compound & space group & functional & remark & formation energy per atom [eV atom⁻¹] & experiment \\
\hline
Sr2ZnO2ClBr & I4mm & DFT (LDA) & doubtful: it includes the strain energy of another functional's geometry & -2.52 & - \\
tetragonal Be2AgGaSe4 (beryllium silver gallium selenide) & I-42m & DFT (r2SCAN) & - & -0.68 & - \\
tetragonal ordered AuBr0.5I0.5 & P4_2cm & DFT (LDA) & doubtful: it includes the strain energy of another functional's geometry & -0.22 & - \\
orthorhombic YAgTeSe & Cmm2 & r2SCAN+SOC & - & -1.26 & - \\
monoclinic ScBi2SbSe2Te4 & Pm & SevenNet-0+D3(BJ) (machine-learned potential) & - & -0.56 & - \\
hexagonal ordered Hf0.5Zr0.5B2 & P6/mmm & DFT (r2SCAN) & - & -1.08 & - \\
cubic intermetallic HfPdCu4 & F-43m & PET-OMat-S (machine-learned potential) & - & -0.31 & - \\
tetragonal intermetallic AgCu8 & I4/mmm & DFT (LDA) & doubtful: it includes the strain energy of another functional's geometry & 0.05 & - \\
RuB2 & Pmmn & hybrid DFT (HSE06) & - & -0.39 & - \\
monoclinic Mg3BeO4 (magnesium beryllium oxide) & Cm & DFT-PBEsol & - & -2.64 & - \\
tetragonal Fr2MnI5Cl & I4mm & hybrid DFT (HSE06) & - & -1.12 & - \\
tetragonal ruthenium diselenide & P4_2/mnm & GAM & - & 0.16 & RuSe2 (Pa-3): formation enthalpy = -175.3 kJ/mol (298.15 K, weighted average of second- and third-law evaluations, selenium vapour pressure) \\
Zr6PtAg & Pm-3 & MACE-MPA-0 (machine-learned potential) & - & -0.28 & - \\
hexagonal lanthanum fluoride selenide & P6_3/mmc & DFT (r2SCAN) & - & -3.35 & - \\
orthorhombic Ba2PbV6O18 (barium lead vanadium oxide) & C222 & N12 & - & -2.37 & - \\
PtCuPS2 & Cmc21 & hybrid DFT (HSE06) & - & -0.56 & - \\